corundum (Al2O3), Mg_Al center, ground-state configuration in each charge state by DD-r2SCAN (remark: not checked against measurements) -> (1-/0) defect level above the top of the valence band 1.69 eV, pressure coefficient of the (0/-1) transition level relative to the valence band maximum -6 meV/GPa, linear pressure coefficient of E_CBM − ε(0/-1) 56 meV/GPa [measured: Al2O3 (sapphire, R-3c): defect level above the valence band = 0.7 eV (single crystal, for Mg, 220 to 300 K, acceptor, thermal energy to free trapped hole, compensated crystals after UV excitation, thermal recombination kinetics)]
tausonite (SrTiO3), Fe_Ti center, growth conditions chosen to minimise the dopant's formation energy, chemical potentials of -2.93 eV (Fe) and -8.78 eV (Ti) referenced to the elements by r2SCAN with HSE06 band edges (remark: not checked against measurements) -> defect formation energy at the valence band maximum (q = +1) -0.94 eV, defect formation energy at the valence band maximum (q = 0) 0.51 eV, defect formation energy at the valence band maximum (q = -1) 1.91 eV, defect formation energy at the valence band maximum (q = -2) 4.75 eV, defect formation energy with EF halfway between the VBM and CBM 0.25 eV
Mo2N (I41/amd), Ti on Mo's site by optB86b-vdW on r2SCAN geometries (remark: not checked against measurements; the host's order may not be its lowest; the perfect host can distort, which makes this less sure; may not be converged with the cell's size) -> Ti impurity formation energy, referenced to bulk Ti and bulk Mo -2.29 eV
an adlayer of CH3C on Al/Rh-terminated RhAl(110), 1.01 nm² cell by RPBE//rev-vdW-DF2 (remark: not checked against measurements) -> E_f per adsorbate at 1.0 nm⁻² (average, referenced to CH4(g) and H2(g)) 2.78 eV, E_f per adsorbate at 2.0 nm⁻² (average, referenced to CH4(g) and H2(g)) 2.82 eV, E_f per adsorbate at 4.0 nm⁻² (average, referenced to CH4(g) and H2(g)) 3.08 eV, E_f per adsorbate at 4.9 nm⁻² (average, referenced to CH4(g) and H2(g)) 3.13 eV, E_f per adsorbate at 5.9 nm⁻² (average, referenced to CH4(g) and H2(g)) 3.22 eV, E_f per adsorbate at 6.9 nm⁻² (average, referenced to CH4(g) and H2(g)) 3.30 eV
a-InGaZnO (In:Ga:Zn = 2:1:1), O atom (bonded to 1 In and 3 Zn; 2.82 Å from the defect) at an O vacancy holding two H (charge 0; as two H on metals; the missing O was bonded to 1 In, 1 Ga and 1 Zn; nearest metals Zn at 1.5 Å, Ga at 2.0 Å, In at 2.2 Å, Ga at 2.8 Å and Zn at 3.7 Å) by r2SCAN meta-GGA (remark: such values missed their lab check; a learned potential made the glass) -> ¹⁷O quadrupolar coupling constant C_Q -2.20 MHz, EFG asymmetry parameter η 0.57
adsorbed COOH on Si-terminated NiSi2(111) by rev-vdW-DF2 (remark: this method missed its lab check) -> ΔEf (vs. H2O(g), CH4(g), H2(g)) 1.70 eV
a-InGaZnO (In:Ga:Zn = 4:1:1), O atom (bonded to 1 In, 1 Ga and 2 Zn; 3.25 Å from the defect) at interstitial H (charge +1; as a hydroxyl; nearest metals In at 2.3 Å, In at 2.6 Å, Zn at 2.6 Å, In at 2.6 Å and In at 2.8 Å) by HSE06 on r2SCAN geometries (remark: such values missed their lab check; a learned potential made the glass) -> ¹⁷O quadrupolar coupling constant C_Q 3.91 MHz
clean (100) facet of the cubic polymorph of TaN (distorted structure), O atom (bonded to C, and to Ta of the surface; accepting an H bond from O) of intact adsorbed hexafluoroacetylacetone (enol), at a coverage of 0.65/nm² by PBEsol ΔSCF on r2SCAN+rVV10 geometries (remark: not checked against measurements; the thin slab distorts; the surface is metastable, as it has a lower form; the slab is probably too thin, so it may be 0.4 eV off) -> core-level O 1s binding-energy shift (relative to O bonded to C in gaseous Hhfac, after adding the adsorbate-free surface's work function) -3.43 eV
gas-phase dissociation Ru(dmbd)(CO)3⁺ → Ru(CO)3 + dmbd⁺, dmbd: 2,3-dimethylbutadiene by ωB97M-V//ωB97X-D3(BJ) (remark: not checked against measurements) -> reaction energy for dissociation at 0 K 3.93 eV
hexagonal ScOs2 (P6_3/mmc, #194) by RPBE -> length of lattice vector a 5.2374 Å, lattice parameter c 8.5956 Å [measured: a = 5.179, c = 8.484 Å (C14)]
an isolated pair of neutral Ca and Hg atoms, lowest electronic state found, spin-unrestricted by scalar-relativistic Hartree-Fock (remark: unlike r2SCAN's) -> Nα − Nβ at R = 0.45 Å 4
pair of neutral Co and Ag atoms in vacuum, most stable electronic state found, plus sign indicates excess positive charge on the Ag side by scalar-relativistic r2SCAN -> permanent dipole moment (PDM) at R = 0.3 Å 1.08 D, permanent dipole moment (PDM) at R = 0.35 Å 1.89 D, permanent dipole moment (PDM) at R = 0.4 Å 2.36 D, permanent dipole moment (PDM) at R = 0.45 Å 2.71 D, permanent dipole moment (PDM) at R = 0.5 Å 1.56 D, permanent dipole moment (PDM) at R = 0.6 Å 1.32 D